Simulation summary

Mg4Ir7As6 (space group Im-3m) / r²SCAN / enthalpy of formation: -0.50 eV atom⁻¹
K2MoAs2 (space group R-3), NM calculation / r²SCAN / volume: 27.8 Å^3/atom
delafossite AgFeO2 (space group R-3m) / r2SCAN, averaged at 300 K / average hole effective mass: 1.757 m₀
ramsdellite TiO2 (space group Pnma) / r²SCAN / static dielectric constant: 53.9; vs experiment: TiO2 (phase not stated): static permittivity = 100 (typical value)